Calculated properties

At the ωB97X level, KIO2F2 (Pca21) shows a calculated maximum bandgap in the neighbourhood of the Fermi energy of 10.74 eV and a calculated occupied-unoccupied gap of 10.74 eV. According to MS0, AuCu3-type TmIn3 has a ΔE_f of -0.47 eV/atom. At the r2SCAN level, a Ge dopant on an As site in Zn3AsCl3 (Pm) (1 out of 4) shows a highest spin moment of any atom of 0.173 μB. According to r2SCAN, a TaAsTe(100) slab (Immm) (film 7.1 angstroms in thickness) has a work function Φ of 4.97 eV. At the mBEEF level, a La dopant on a Sr site in SrYGa4 (I-4m2) (1 out of 5) (remark: doubtful: it includes the strain energy of another functional's geometry) shows a substitution energy of -0.92 eV. At the r2SCAN level, a neutral vacant Te site (next to 2 Cd and 2 Zn) in Cd3ZnS3Te (P1) (32-atom supercell, referenced to the pure elements) shows a defect formation energy of 2.67 eV. At the PET-OMAD-S (machine-learned potential) level, a Li dopant on an Au site in SrAu3Ag2 (P6/mmm) (1 out of 18) shows a substitution energy of -0.30 eV. At the PBEsol+D3(BJ) level, a Ge dopant on a Ga site in InGa3PSb3 (R3m) (1 out of 12) (remark: doubtful: it includes the strain energy of another functional's geometry) shows a substitution energy of 1.00 eV. At the PBEsol level, a neutral Cu interstitial in Na3Ca2TaO6 (Fddd) (24-atom cell, from the pure elements) shows a defect formation energy of 4.92 eV. At the PBEsol level, a Cr dopant on a Mo site in Ta6NbMo (Cmmm) (1 out of 4) shows an electronic density of states near the Fermi level (within about 0.4 eV) of 1.237 states/eV per atom. According to HSE06, a slab cut parallel to the (10-10) plane of Fe3Ga (≈13 Å thick, Fe → Co substitution at the outermost Fe sites) has a total magnetic moment per atom of 1.97 μ_B/atom. According to r2SCAN, a Ni6Cu5Al(001) slab (Immm) (film 5.3 angstroms in thickness) has a specific surface energy of 2.20 J/m².